Simulation summary

F6FeInLi [P4_2nm, No. 102] was studied in r²SCAN+U shifted to the HSE06 gap, where its onset of direct absorption at 1 per μm equals 5.62 eV, its calculated onset above band gap equals 2.81 eV, its onset of direct absorption at 10 per μm equals 7.34 eV, its direct absorption at 589 nm equals 0.00 per μm and its efficiency of an ideal solar cell 0.5 μm thick by direct absorption equals 0.6 %.
Within r2SCAN, ScPt5 [P-62m] is found to have a nearest neighbours (Pt–Pt) of 2.77 Å and a nearest neighbours (Sc–Pt) of 2.83 Å.
Within r2SCAN, CuRuTi2 [P4/mmm, No. 123] is found to have a states at the Fermi level per eV per atom of its element (Ti 3d) of 1.40, a states at the Fermi level per eV per atom of its element (Ru 4d) of 0.21 and a states at the Fermi level per eV per atom of its element (Cu 3d) of 0.28.
Within r2SCAN, InIr4Sn3Y2 [P-4m2, No. 115] is found to have a volume of 20.9 Å³ per atom.
Within r2SCAN, F6GeKNa [Pnma, No. 62] is found to have a field gradient Vzz (K) of -1.38 ×10²¹ V/m², a field gradient's asymmetry (K) of 0.64, a quadrupole coupling size (K) of 2.01 MHz, a highest NQR line (K) of 1.07 MHz, a field gradient Vzz (Na) of -0.78 ×10²¹ V/m² and a field gradient's asymmetry (Na) of 0.65.
Cs2Hg2I6Sr [C2/m, No. 12] was studied in r²SCAN+rVV10, where its calculated least direct gap with spin-orbit coupling equals 2.17 eV.
Within r2SCAN, AlIr2Sc2 [Immm, No. 71] is found to have a nearest neighbours (Ir–Al) of 2.50 Å and a nearest neighbours (Sc–Ir) of 2.77 Å.
Within r²SCAN shifted to the HSE06 gap, O9Ra3Yb4 [R32, No. 155] is found to have a refractive index at long wavelengths of 1.88, an electronic permittivity of 3.53, a refractive index at 589 nm of 1.91, a birefringence at long wavelengths of 0.051, a birefringence at 589 nm of 0.055 and a Abbe number of 45.
Al3CuPt [P2_1/m, No. 11] was studied in r2SCAN, where its elastic constant (C46) equals 4.9 GPa.
Within r2SCAN, CrV2W2 [C2/m, No. 12] (remark: metallic, and in good metals electrons carry most of the heat) is found to have a bulk over shear modulus of 2.88, a longitudinal sound speed of 5.51 km/s, a transverse sound speed of 2.69 km/s, a mean sound speed of 3.02 km/s, a Debye temperature of 374 K and a minimum lattice thermal conductivity of 1.0 W/(m K).
Within r²SCAN+U, BaLa3Mn4O12 [Im-3m, No. 229] is found to have a reflectance (450 nm) of 6 %, a reflectance (550 nm) of 16 %, a reflectance (633 nm) of 23 % and a reflectance (650 nm) of 24 %.
Within HSE06, Sn4Te3S [Pmn21] is found to have a calculated least direct gap of 0.29 eV, a calculated band gap with spin-orbit coupling of 0.19 eV and a calculated least direct gap with spin-orbit coupling of 0.19 eV.
Within r2SCAN, Ra2GdAmO6 [Fm-3m] is found to have a sizes of spin moments (with spin-orbit coupling, Gd) of 6.80 μB and a sizes of spin moments (with spin-orbit coupling, Am) of 3.78 μB.
CrLi4O6V [C2, No. 5] was studied in r²SCAN+U shifted to the HSE06 gap, where its refractive index at 589 nm (perpendicular to the ab plane) equals 2.25, its refractive index at 589 nm (along b) equals 2.53 and its refractive index at 589 nm (along a) equals 2.58.
ClO4Tl [Pnma, No. 62] was studied in r²SCAN + spin-orbit coupling, where its valence spin splitting equals 0.00 meV, its valence spin splitting coefficient α equals 0.00 eV Å, its conduction spin splitting equals 0.00 meV and its conduction spin splitting coefficient α equals 0.00 eV Å.
Within r²SCAN+rVV10, Na2LiGdI6 [C2] is found to have a nearest neighbours (Li–I) of 3.00 Å, a nearest neighbours (Gd–I) of 3.05 Å and a nearest neighbours (Na–I) of 3.13 Å.
Hf3Mn2Al [P4/mmm] was studied in r2SCAN, where its permittivity at 633 nm (ε1) equals 21 and its permittivity at 633 nm (ε2) equals 25.
Co2InIr2ZnZr2 [P-4m2, No. 115] was studied in r2SCAN, where its interband ε2 (3 eV) equals 15 and its interband ε2 (5 eV) equals 11.
Within r2SCAN, Ge4Pd4Sc3 [Immm, No. 71] is found to have an absorption of a small sphere in water (400 to 700 nm) of 13 μm²/μm³ and an absorption of a small sphere in water (700 to 1350 nm) of 4.5 μm²/μm³.
Fe2IrPt9 [P4/mmm, No. 123] was studied in r2SCAN, where its sizes of spin moments (with spin-orbit coupling, Fe) equals 3.54 μB.
BaCm2F8 [C2/m, No. 12] was studied in r2SCAN, where its distance to the next valence band of its spin equals 0.00 eV.
Within r2SCAN, BaK2NpO5 [Immm, No. 71] is found to have a volume of 18.2 Å³ per atom.
AuHfRh2 [P4/mmm, No. 123] was studied in r2SCAN, where its permittivity at 633 nm (ε1) equals 22 and its permittivity at 633 nm (ε2) equals 22.
AuFrSe2 [P4/mbm, No. 127] was studied in HSE06, where its calculated least direct gap equals 2.00 eV, its calculated band gap with spin-orbit coupling equals 1.57 eV and its calculated least direct gap with spin-orbit coupling equals 1.96 eV.
Within r2SCAN, Hf2NTaZr [P4/mmm, No. 123] is found to have a mean Bader basin volume (Hf) of 16.3 Å³, a mean Bader basin volume (Zr) of 15.5 Å³, a mean Bader basin volume (Ta) of 29.0 Å³ and a mean Bader basin volume (N) of 11.6 Å³.
Within r²SCAN+rVV10, SbSe3Tl3 [P2_13, No. 198] is found to have a gap slope with pressure of -64.0 meV/GPa, a calculated gap slope with log volume of 1.57 eV, a calculated least direct gap slope with log volume of 1.52 eV and a hydrostatic bulk modulus of 24.5 GPa.
C9H14BrN [P21] was studied in r²SCAN+rVV10, where its field gradient Vzz (N) equals 1.53 ×10²¹ V/m², its field gradient's asymmetry (N) equals 0.42, its quadrupole coupling size (N) equals 0.759 MHz, its highest NQR line (N) equals 0.648 MHz, its field gradient Vzz (Br) equals 5.72 ×10²¹ V/m² and its field gradient's asymmetry (Br) equals 0.60.
Ca2SrZn3 [P4/mmm, No. 123] was studied in r2SCAN, where its permittivity at 633 nm (ε1) equals -5.5 and its permittivity at 633 nm (ε2) equals 12.
Within r2SCAN, C2Hf2Ti [C2/m, No. 12] is found to have a states at Fermi level with spin-orbit coupling of 0.34 per eV per atom and a cohesive energy with spin-orbit coupling of 7.25 eV/atom.
F8K3Rb3Zn [R-3m, No. 166] was studied in r2SCAN, where its calculated band gap equals 5.02 eV.
Au3Ba2GaGe4 [P-4m2, No. 115] was studied in r2SCAN, where its interband ε2 (0.5 eV) equals 72, its interband ε2 (0.75 eV) equals 36, its interband ε2 (1 eV) equals 28, its interband ε2 (1.25 eV) equals 19, its interband ε2 (1.5 eV) equals 19 and its interband ε2 (2 eV) equals 15.
Within r²SCAN+rVV10, BiSi2Te3Y6 [C2/m, No. 12] is found to have an absorption of a small sphere in water (400 to 700 nm) of 13 μm²/μm³ and an absorption of a small sphere in water (700 to 1350 nm) of 3.9 μm²/μm³.